rVV10 run on rhombohedral CaBi2S4 in No. 166, freestanding sheet, 2 layers thick finished: cleavage energy E_cl = 0.36 J/m²
rVV10 run on monoclinic PtTa2S6 in No. 12, freestanding sheet, 1L finished: cleavage energy E_cl = 0.44 J/m²
rVV10 run on HfTaNb2S8 in C2/m, sheet, 2 layers finished: cleavage energy E_cl = 0.48 J/m²
vdW-DF-cx run on PbFCl-type PbFI, freestanding sheet, 1L finished: cleavage energy E_cl = 0.33 J/m²
PET-OMAD-S+D3(BJ) (machine-learned potential) run on monoclinic ordered Hf0.8Zr0.2Se2 in No. 12, freestanding sheet, 1L finished: cleavage energy E_cl = 0.72 J/m²
PET-OMat-S+D3(BJ) (machine-learned potential) run on monoclinic W4SnS10 in No. 8, freestanding sheet, 2 layers thick finished: cleavage energy E_cl = 0.49 J/m²
r2SCAN+rVV10 run on W2SeTe3 in P2/m, sheet, 2 layers finished: cleavage energy E_cl = 0.40 J/m²
r2SCAN+D3(BJ)-ATM run on orthorhombic ZrSSe in No. 31, freestanding sheet, 1L finished: cleavage energy E_cl = 0.25 J/m²